Simulation summary

With r²SCAN+rVV10, we obtain for a gain peak (mostly the O-H stretch of hydrogen-bonded OH bonded to Si; the lower in wavenumber of 2 such) in the infrared difference spectrum (after less before, reacting groups only, field normal to the surface, 20 cm-1 line width) of the step O-H* + SiMe3(OEt) → O-SiMe2(OEt)* + CH4 on amorphous SiO2 with 4.1 OH per nm² (1.5 nm² cell) (remark: not checked against measurements; one small patch, and a learned potential made the glass; the product may have lower forms) an infrared intensity gained (per cell, as that of one line of the same height) of 78 km/mol.